monoclinic HfO2 in P21/c, interstitial H next to interstitial H, net spin 1 μB at charge +1 and 0 μB at charge 0, in a metastable form at charge +1 / DD-r2SCAN (remark: one charge is never the lowest (negative U); one vibration describes it poorly; the host also self-traps holes; from an extrapolated curve; such barriers missed their lab check, and real ones can be far lower) / hole capture barrier Eb (classical, CCD, initial charge state q = 0): 0.03 eV